[r²SCAN+rVV10] BiSeBr (bismuth selenobromide) (Pnma, no. 62), (100) surface plane, terminated by Se over Bi, from the bulk band edges: E_vac − E_VBM = 5.85 eV
[r²SCAN+rVV10] AsTe (Fm-3m, no. 225), (111) surface plane, terminated by a half layer of As over Te: direction-averaged surface stress (tensile positive) = 0.8 N/m
[r²SCAN with HSE06 band edges] takedaite (calcium orthoborate), point defect O_i, optimal growth conditions for forming the defect: formation energy ΔEf with the Fermi level at the center of the bandgap = 1.43 eV
[PBE0] monoclinic zirconia (P21/c, no. 14), point defect v_Zr (remark: v_Zr can rearrange into a lower defect): metastable triple acceptor level (-2/-3) above Ev = 2.65 eV, metastable transition level (-3/-4) above Ev = 2.12 eV
[HSE06] (H3O)CdCl3 (Pnma, no. 62), (001) surface plane, terminated by Cl over Cl and Cd, from the bulk band edges: E_vac − E_VBM = 8.45 eV
[r²SCAN] Sc5MgCo4 (P4/mmm, no. 123), (101) surface plane, terminated by Co over Sc and Co: direction-averaged surface stress (tensile positive) = 0.9 N/m
[r²SCAN] ZrAl8C7 (R-3m, no. 166), (10-14) surface plane, terminated by a half layer of Al over C: surface energy per unit area = 1.66 J/m2
[r²SCAN] UOsB4 (Cmmm), (010) surface, ending in U over 2 B: change in distance of the outermost U atoms from the slab midplane on relaxation = -0.02 Å
[r²SCAN+rVV10] AgInSeS (Cc), (010) surface, ending in InSeS over Ag: direction-averaged surface stress (tensile positive) = 0.6 N/m
[r²SCAN] Co3S4 (Fd-3m), (311) surface, ending in 3 S over S, from the bulk band edges: electron affinity χ = 5.30 eV
[r²SCAN+rVV10 with HSE06 band edges] kesterite AgCuZnSnSe4, point defect H_i, optimal growth conditions for forming the defect: formation energy ΔEf with the Fermi level at the center of the bandgap = 1.38 eV
[HSE06] AgGa0.633Al0.367O2 (R-3m), random alloy: calculated band gap with SOC = 2.32 eV, calculated bandgap bowing coefficient b = -0.08 eV
[HSE06] InGaZnO4 (IGZO) (P2/m, no. 10), point defect W_In, ordered alloy structure (remark: W_In(+3) may not be converged; shallow levels aren't counted): highest stable charge state = 3 e
[r²SCAN] Bi2Cu2O2TeS (P4mm, no. 99), (100) surface plane, terminated by BiCuOS over BiCuOTe: work function φ = 3.94 eV
[r²SCAN+rVV10] MgHg2S3 (Cmc21, no. 36), (010) surface plane, terminated by S over MgHg2S2: filled surface-state position with respect to the VB maximum = 0.12 eV, direction-averaged surface stress (tensile positive) = 0.0 N/m
[r²SCAN with HSE06 band edges] MgZn2Se3 (Cc), N on Se's site, site 4a at 0.37 0.41 0.12, in the growth that favours it most (remark: further charges may be stable): formation energy ΔEf with the Fermi level at the center of the bandgap = 1.62 eV
[r²SCAN] Nd4MgIr (F-43m, no. 216), (100) surface plane, terminated by a half layer of Mg over 2 Ir and, on the other side, terminated by a half layer of Mg over Nd: surface energy γ̄ (mean of top and bottom surfaces) = 1.05 J/m2, average isotropic surface stress (positive = tensile) = 0.4 N/m
[r²SCAN] Co13Ir2 (P-1, no. 2), (1-21) surface plane, terminated by Co13Ir2 over Co13Ir2: change in distance of the outermost Co atoms from the slab midplane on relaxation = -0.08 Å, change in distance of the outermost Ir atoms from the slab midplane on relaxation = 0.00 Å
[r²SCAN with HSE06 band edges] ordered Sr0.5Ca0.5O (I41/amd, no. 141), point defect v_Ca, optimal growth conditions for forming the defect: formation energy ΔEf with the Fermi level at the center of the bandgap = 0.20 eV
[r²SCAN] FeB4 (Pnnm), (100) surface, ending in half a plane of B over B: work function φ = 4.89 eV
[r²SCAN+U] Ti2VO4 (Fdd2), (010) surface, ending in 2 O over Ti2V, from the bulk band edges: E_vac − E_VBM = 3.98 eV
[r²SCAN] bixbyite indium oxide, (Mg_In–v_O) defect complex: minimum energy found with respect to the nearest pair for charge +1 and defect–defect distance 3.83 Å = 0.48 eV, minimum energy found with respect to the nearest pair for charge +1 and defect–defect distance 4.03 Å = 0.50 eV, minimum energy found with respect to the nearest pair for charge +1 and defect–defect distance 4.28 Å = 0.53 eV, minimum energy found with respect to the nearest pair for charge +1 and defect–defect distance 4.3 Å = 0.52 eV, minimum energy found with respect to the nearest pair for charge +1 and defect–defect distance 4.31 Å = 0.48 eV, minimum energy found with respect to the nearest pair for charge +1 and defect–defect distance 4.34 Å = 0.49 eV
[r²SCAN] Sc3Zr2Co2 (C2/m, no. 12), (100) surface plane, terminated by Sc over Sc and Zr: work function φ = 3.15 eV
[r²SCAN+rVV10 with HSE06 band edges] BiScTe3 (R3m), interstitial Te (remark: further charges may be stable): unpaired-electron count n_unp at a net charge of +2 = 0.00, unpaired-electron count n_unp at a net charge of +1 = 1, unpaired-electron count n_unp at a net charge of 0 = 0.00, unpaired-electron count n_unp at a net charge of -2 = 0.00
[r²SCAN] Cr5Se8 (C2/m), (001) surface, ending in 2 Se over 3 Cr and, on the other side, ending in 2 Se over 2 Cr: surface energy γ̄ (mean of top and bottom surfaces) = 0.70 J/m2, average isotropic surface stress (positive = tensile) = 0.3 N/m
[r²SCAN] MgAlON (Pca21, no. 29), (110) surface plane, terminated by MgO over AlN, from the bulk band edges: E_vac − E_VBM = 5.11 eV
[r²SCAN] RuRhZnSn (F-43m, no. 216), (100) surface plane, terminated by a half layer of ZnSn over RuRh: change in distance of the outermost Sn atoms from the slab midplane on relaxation = -0.16 Å, change in distance of the outermost Zn atoms from the slab midplane on relaxation = -0.23 Å
[PBE0] 2H-aluminum nitride, (Li_Al–Ti_Al) defect complex: binding energy Eb (positive if bound) for Li_Al[0] + Ti_Al[+1] ⇌ (Li_Al–Ti_Al)[+1] = 0.39 eV, binding energy Eb (positive if bound) for Li_Al[-1] + Ti_Al[+1] ⇌ (Li_Al–Ti_Al)[0] = 0.88 eV, binding energy Eb (positive if bound) for Li_Al[-2] + Ti_Al[+1] ⇌ (Li_Al–Ti_Al)[-1] = 1.36 eV, binding energy Eb (positive if bound) for Li_Al[-2] + Ti_Al[0] ⇌ (Li_Al–Ti_Al)[-2] = 0.34 eV
[r²SCAN with HSE06 band edges] CaSnO3 (calcium stannate) (R-3, no. 148), point defect Pm_Ca, optimal growth conditions for forming the defect (remark: further charges may be stable): formation energy in the +1 charge state with the Fermi level at the valence band maximum = -2.71 eV, formation energy in the -1 charge state with the Fermi level at the valence band maximum = 7.26 eV
[HSE06] ZnAs2 (zinc diarsenide) (P43212, no. 96), point defect Ge_As, 8b site (0.17, 0.69, 0.45): donor level (+1/0) above Ev = 0.10 eV, donor level (+1/0) below Ec = 1.63 eV, acceptor level (0/-1) above Ev = 0.52 eV, acceptor level (0/-1) below Ec = 1.21 eV
[HSE06] Rb4Mg3H10 (Cmce, no. 64), point defect v_H, 8f site, fractional coordinates 0, 0.24, 0.36: donor level (+1/0) above Ev = 2.78 eV, donor level (+1/0) below Ec = 1.68 eV, acceptor level (0/-1) above Ev = 3.83 eV, acceptor level (0/-1) below Ec = 0.63 eV
[r²SCAN+rVV10 with HSE06 band edges] CdAlSbS (R3m, no. 160), point defect Mg_Al, optimal growth conditions for forming the defect: formation energy ΔEf with the Fermi level at the center of the bandgap = 1.83 eV